hexagonal LiPSr (P$\bar{6}$2m, No. 189); r2SCAN+rVV10; hole mass (harmonic mean over directions): 0.334 m_e
rhombohedral Co$_{3}$NiSi$_{4}$ (R3, No. 146), at a pressure of 8 GPa; PBE; change in volume: -3.415 %
trigonal ordered ZnS$_{0.5}$Se$_{0.5}$ (P3m1, No. 156), uniaxially strained by +0.75% along [11$\bar{2}$0]; PBE; calculated band gap: 1.36 eV
orthorhombic Mo$_{2}$NbS$_{8}$W (Imm2, No. 44); rev-vdW-DF2 (remark: doubtful); density of states within about 0.4 eV of the Fermi level: 0.230 states/eV per atom